DFT results

- stack of α-In2Se3-type In2S3 (fourfold side up), α-In2Se3-type In2S3 (fourfold side down) and α-In2Se3-type In2S3 (fourfold side up) (bottom to top) in AcBbA BcCaB CbAaC stacking, sites lettered from the bottom, anions in capitals: r2SCAN+rVV10 (remark: not checked against measurements) lattice constant (fixed at the lone layer's) 3.868 Å, magnitude of the electrostatic potential step across a lone α-In2Se3-type In2S3 layer on this lattice 1.64 V, interlayer binding energy (per interface) 15.85 meV/Å², electrostatic potential step (vacuum above minus below) 1656.8 mV, out-of-plane 2D polarization (positive upward) 14.67 pC/m
- 4H-SiC in P63mc, interstitial H next to interstitial O, 4H polytype, charge -1, Cs symmetry: PBEsol at r2SCAN's lattice (remark: the structure may be metastable in r2SCAN) bond length H-Si (the shortest at the defect) 1.530 Å, bond length O-C (at the defect) 1.405 Å
- splitting of the Si-H bond of the SiGe model compound Si(GeH3)2F-H by the F⁻ anion in water, 3 further explicit waters, etchant at 1 mol/L, associative path: LC-ωPBE-D3(BJ)/SMD//B3LYP-D4 (remark: this method missed its lab check) Gibbs energy of the reactant complex relative to the separated reactants (25 °C) 32.4 kJ/mol, Gibbs energy of the intermediate relative to the separated reactants (adduct, 25 °C) 9.4 kJ/mol, Gibbs energy of the second transition state relative to the separated reactants (Si-H breaks and H transfer, 25 °C) 104.7 kJ/mol, Gibbs energy of the product complex relative to the separated reactants (25 °C) -63.6 kJ/mol
- BCl3 adsorbed on the clean p(2×2) Si0.5Ge0.5(100) surface with buckled dimers, coverage 0.82 per nm², reacted: split into BCl2 (on Ge) and Cl (on Si), 1 B-Cl bond opened: rev-vdW-DF2//r2SCAN+rVV10 (remark: the same calculation in r2SCAN+rVV10 missed its lab check; one random arrangement of the alloy; other products may be lower) reactive adsorption energy from the gas (negative if exothermic) -1.64 eV
- reaction MoF6* + SiH3* → MoF5* + SiH3F* on Si-terminated hexagonal MoSi2(10-11): optB88-vdW//rev-vdW-DF2 (remark: this method puts whole depositions too far uphill; the surface itself rearranges) reaction energy (each species adsorbed separately) -0.25 eV
- Si36N22C28H54 model of a-SiCN:H at 39 at% H, reaction Si-CH3 + HBr → Si-Br + CH4 of one molecule with one Si-CH3 bond, at one 1.87 Å bond picked as typical, with the attacked Si bonded to 1 H and 3 C, and the leaving C to 3 H and 1 Si at angles of 105°, 113° and 114° to the bond: r2SCAN on r2SCAN+rVV10 geometries (remark: barely checked against measurements; the glass is a bond-switching model; probably about 0.2 eV too low, to judge by coupled cluster on molecules; a higher saddle may lie on the way) transition-state energy (relative to the free gas and the empty glass) 1.27 eV, activation barrier (from the molecule's lowest state beside the bond) 1.11 eV
- CdCl2-type CoCl2 in R-3m: r2SCAN+rVV10//rev-vdW-DF2 (remark: not checked against measurements; open d shells are described poorly without a U) formation energy -1.1 eV per atom; vs expt.: formation enthalpy = -325.5 kJ/mol (CdCl2 type)
- amorphous oxide of Ga and Zn in the atomic ratio 1:5, O atom (bonded to 1 Ga and 2 Zn; 3.28 Å from the defect) at an O vacancy holding one H (charge -1; as H on metal; the missing O was bonded to 1 Ga and 3 Zn; nearest metals Zn at 1.4 Å, Zn at 1.9 Å, Zn at 2.0 Å, Ga at 2.3 Å and Zn at 3.3 Å): LAK on r2SCAN geometries (remark: such values missed their lab check; a learned potential made the glass; it may ionize in a larger cell; metals trap two of the electrons, and in HSE06 such forms are almost never as stable as charge +1) quadrupole coupling C_Q of ¹⁷O 5.02 MHz
- amorphous In-Ga-Zn oxide (In:Ga:Zn = 3:1:2), O atom (bonded to 4 In; 2.57 Å from the defect) at an O vacancy holding two H (charge 0; as two H on metals; the missing O was bonded to 4 In; nearest metals In at 1.9 Å, In at 2.2 Å, In at 2.4 Å, In at 2.4 Å and Ga at 3.4 Å): LAK on r2SCAN geometries (remark: such values missed their lab check; a learned potential made the glass) quadrupole coupling C_Q of ¹⁷O -1.59 MHz
- SiO2 with an underlying Si3N4 layer, Si atom (bonded to 1 O at 1.57 Å and 3 N at 1.67 to 1.89 Å; 2.5 Å from the defect's centre; 0.4 Å into the amorphous Si3N4 from the interface) at an O vacancy (charge +2; 1.4 Å into the amorphous SiO2 from the interface) in a stack: PBEsol ΔSCF on HSE06 geometries (remark: atoms' shifts narrowly missed their lab check; one small model of the interface; the frozen core made Si's shifts 12% too large in test molecules) core-level Si 2p binding-energy shift (relative to the same atom without the defect) 1.21 eV, initial-state part of the Si 2p shift (relative to the same atom without the defect) 1.37 eV, final-state (screening) part of the Si 2p shift (relative to the same atom without the defect) -0.16 eV
- polar orthorhombic (Pca21) HfO2 with Sc on 12.5% of the cation sites and compensating vacancies on 3.12% of the O sites, stress-free, one quasi-random Hf28Sc4O62 cell: r2SCAN+rVV10 effective coordination number of Sc 6.1, mean bond length of Sc 2.126 Å, effective coordination number of Hf 6.6, mean bond length of Hf 2.125 Å, effective coordination number of O 3.4, mean bond length of O 2.124 Å
- diamond cubic Si in Fd-3m, C on Si's site next to interstitial Cu, net spin 1 μB at charge 0 and 0 μB at charge -1, in a metastable form at charge 0: HSE06 + one-dimensional multiphonon theory (remark: one charge is never the lowest (negative U); the pair isn't bound at some charges; one vibration describes it poorly; such values missed their lab check badly, and real capture can be far faster) direct multiphonon capture cross-section at 300 K (electron capture at charge 0) 5.8e-14 cm², direct multiphonon capture cross-section at 150 K (electron capture at charge 0) 9.2e-14 cm², direct multiphonon capture cross-section at 450 K (electron capture at charge 0) 4.1e-14 cm², direct multiphonon capture coefficient at 300 K (electron capture at charge 0) 1.2e-06 cm³/s, activation energy of the capture cross-section near 300 K (electron capture at charge 0) -0.02 eV
- Pca2₁ ZrO2 with In on 3.12% and Ta on 3.12% of the cation sites, stress-free, one quasi-random Zr30InTaO64 cell, single domain, axis 1 the long one and 3 along the polarization as counted from fluorite: HSE (remark: not checked against measurements) piezoelectric constant d33 -1.7 pm/V, piezoelectric constant d31 -5.4 pm/V, piezoelectric constant d32 -2.3 pm/V, piezoelectric constant d15 -4.4 pm/V, piezoelectric constant d24 7.1 pm/V, piezoelectric constant d33,f of a clamped film (along c) -3.71 pm/V
- Ta2C in P-3m1, W impurity, rich limits set by the pure elements or spontaneous vacancies, ignoring other compounds: optB86b-vdW on r2SCAN geometries (remark: not checked against measurements) equilibrium activation energy of diffusion as an interstitial, from its most stable site (Ta-rich) 9.77 eV, equilibrium activation energy of diffusion as an interstitial, from its most stable site (C-rich) 10.76 eV
- Zr3Hg in Pm-3n: r²SCAN lattice constant a 5.583 Å; vs expt.: a = 5.558 Å (cubic, X-ray diffraction)
- gas-phase reaction La(allyl)3 → La(allyl)2 + allyl: PBE0-D3(BJ) (remark: not checked against measurements) bond dissociation enthalpy at 298 K 279.6 kJ/mol, reaction entropy at 298 K and 1 bar 182 J/(mol K)
- carbon adatom on free-standing monolayer hexagonal BN: r2SCAN+rVV10 + spin-orbit coupling (remark: the conduction band edge is a weakly bound state; such values missed their lab check) transition level below conduction band (+1/0) 4.98 eV, transition level below conduction band (0/-1) 2.31 eV, transition level below conduction band (-1/-2) 0.06 eV
- Al2O3 on GaN(0001), Al atom (bonded to 3 O at 1.74 to 1.85 Å and 1 Al at 2.65 Å; 1.6 Å from the defect's centre; 4.6 Å into the amorphous Al2O3 from the interface at the Ga face (0001) of GaN) at an O vacancy (charge 0; 4.8 Å into the amorphous Al2O3 from the interface at the Ga face (0001) of GaN) in a stack: PBEsol ΔSCF on HSE06 geometries (remark: atoms' shifts narrowly missed their lab check; one small model of the interface; the glass has partly ordered; the frozen core made Al's shifts 12% off in test molecules) core-level Al 2p binding-energy shift (relative to the same atom without the defect) -0.66 eV, initial-state part of the Al 2p shift (relative to the same atom without the defect) -0.13 eV, final-state (screening) part of the Al 2p shift (relative to the same atom without the defect) -0.53 eV
- clean Ru(0001) surface, C atom (bonded to N and 2 C) of intact adsorbed aniline, coverage 0.99 per nm²: PBEsol ΔSCF on r2SCAN+rVV10 geometries (remark: its lab check passed, but had no case like this) core-level C 1s binding energy (from the Fermi level, calibrated to one measured line) 285.97 eV
- MgO in Fm-3m, recoil event initiated on the oxygen sublattice, bonded to 6 Mg, 184-atom cell at 0 K, kicked about 3° off [110], 44° from pointing at a bonded neighbour, on a line that passes 0.2 Å from the O atom 3.0 Å ahead, one trajectory after a recoil of 20.6 eV: r2SCAN molecular dynamics time of the highest potential energy 54.8 fs, distance of the struck atom from its site (at the highest potential energy) 2.92 Å, closest Mg-Mg approach in the cell 2.41 Å, closest Mg-O approach in the cell 1.54 Å, closest O-O approach in the cell 1.27 Å
- free pair of neutral chlorine and rhenium atoms, lowest electronic state found, the interaction energy over the bare nuclei's repulsion: scalar-relativistic r2SCAN (remark: not checked against measurements; lacks spin-orbit coupling, which matters here) screening function (1 Å apart) 0.00716, screening function (1.1 Å apart) 0.00496, screening function (1.2 Å apart) 0.00339, screening function (1.3 Å apart) 0.00229, screening function (1.4 Å apart) 0.00150, screening function (1.5 Å apart) 0.000914
- free pair of neutral boron and tellurium atoms, lowest electronic state found, head-on collision, by centre-of-mass energy: scalar-relativistic PBE0 (remark: not checked against measurements) distance of closest approach (at 1 eV) 1.507 Å, distance of closest approach (at 3 eV) 1.451 Å, distance of closest approach (at 10 eV) 1.321 Å, distance of closest approach (at 30 eV) 1.125 Å, distance of closest approach (at 100 eV) 0.851 Å, distance of closest approach (at 300 eV) 0.622 Å
- dried amorphous SiO2, with strained, exposed Si and 1.4 free OH per nm², reaction AsH3 → AsH2* + H* (opening one of the surface's Si-O bonds), 1.45 nm² cell: r2SCAN+rVV10 (remark: not checked against measurements; one patch of a glass that a learned potential made; the slab has a lower form) reaction energy (from the separated reactants to the adsorbed products) -0.61 eV
- β-Si3N4(0001) with NH2 and NH coverages of 6.0 and 6.0 nm⁻², etch step (*N)2(*NH)Si(SH) + HF(g) + H2O(g) → (*N)2(*NH)SiF + H2O(g) + H2S(g) (HF replacing SH, with H2O as the proton's relay), 1.50 nm² cell: rev-vdW-DF2//r2SCAN+rVV10 (remark: not checked against measurements) reaction energy (from the separated reactants to the separated products) -0.83 eV, reaction energy (from the separated reactants to the adsorbed products, before desorption) -1.40 eV, desorption energy of both gaseous products 0.58 eV
- cluster of 6 Re atoms on a WSe2 monolayer, lowest form found, unreacted with the surface: rev-vdW-DF2 (remark: the same calculation in r2SCAN+rVV10 missed its lab check) energy per atom relative to the bulk metal 3.27 eV, binding energy per atom against free atoms (positive if bound) 4.82 eV
- Mo2C in Pbcn, hydrogen interstitial migration, at the highest saddle for diffusion in three dimensions, H next to 4 Mo and 3 C: r²SCAN shortest H-Mo distance 1.75 Å, shortest H-C distance 2.05 Å, distance of H from the nearest ideal Mo site 1.71 Å, length of H's hop 2.67 Å
- tetragonal BaTiO3 in P4mm, interstitial Na, in the growth that favours it most, with chemical potentials relative to the elements of 0 eV for Na: r2SCAN with HSE06 band edges (remark: the perfect host is probably unstable at 0 K; a lower state may be missing; not checked against measurements) formation energy with Fermi level at valence band top (charge +1) -0.24 eV, formation energy with Fermi level in mid gap 1.41 eV
- amorphous SiO2 film on amorphous InGaZnO4, Zn atom (bonded to 5 O at 1.98 to 2.30 Å; 2.7 Å from the defect's centre; 0.2 Å into the amorphous InGaZnO4 from the interface) at an O vacancy with added F (charge +1; 2.1 Å into the amorphous SiO2 from the interface) in a stack: r2SCAN ΔSCF on HSE06 geometries (remark: atoms' shifts narrowly missed their lab check; one small model of the interface; includes a wider rearrangement of the stack; atoms move off their sites) core-level Zn 2p binding-energy shift (relative to the mean line inside the amorphous InGaZnO4 without the defect) 0.56 eV
- Cu adatom on a free-standing 1H-TaS2 monolayer containing a single top-layer S vacancy: RPBE on rev-vdW-DF2 geometries (remark: the same calculation in r2SCAN+rVV10 missed its lab check) binding energy (at its deepest site, against the free atom, positive if bound) 2.50 eV, energy relative to the free atom (at the transition state for passing through) 0.28 eV, energy relative to an adatom on the pristine sheet (at its deepest site) -0.04 eV, energy relative to an adatom on the pristine sheet (at the transition state for passing through) 2.73 eV
- C2H2 adsorbed on Co/Si-terminated CoSi(100): r2SCAN+rVV10//rev-vdW-DF2 (remark: the same calculation in rev-vdW-DF2 missed its lab check; the slab's lower magnetic state isn't used) adsorption energy (negative if bound) -2.26 eV, formation energy (against CH4(g) and H2(g)) 2.65 eV
- amorphous In-Ga oxide (In:Ga = 1:5), Ga atom (bonded to 4 O at 1.84 to 1.90 Å), defect-free, quenched sample 2: LAK on r2SCAN geometries (remark: such values missed their lab check; a learned potential made the glass) quadrupole coupling C_Q of ⁷¹Ga 14.7 MHz
- hydroxylated anatase TiO2(001), with 4.7 terminal OH per nm², after adsorbing 0.8 HCl per nm², 1.28 nm² cell: rev-vdW-DF2//r2SCAN+rVV10 (remark: a rebuilt layer, which a real surface needn't reach) shift of the vacuum level from the unmodified surface (against the potential deep in the slab) -0.24 eV